Computed values

PH3 on the bare Ge(111) (2×2) adatom–rest-atom surface, coverage 0.60 per nm², intact
functional: r2SCAN+rVV10
remark: this method missed its lab check
adsorption energy (negative if bound): -0.34 eV

4H-SiC, Cd on the Si site (Cd(Si)), 4H polytype, charge -1, spin 1/2, on the hexagonal site of Si, about C1 symmetry, nucleus: Si with 4 C at 1.85 to 1.89 Å, 1.85 Å from the atom with the most spin
functional: DD-PBE0 on HSE06 geometries
local spin population from Voronoi analysis: 0.010 electrons